Computed values

We ran r2SCAN on B2 TiFe (+2.4% biaxial strain in the (001) plane) and found that its computed band-gap energy is 0.00 eV. Experimentally, unstrained TiFe (CsCl type, Pm-3m) has a band gap of 0 eV (a metal, no gap). When orthorhombic As1 Ga3 P2 (space group No. 44) is calculated with PBE+D2, the computed band-gap energy is 1.37 eV.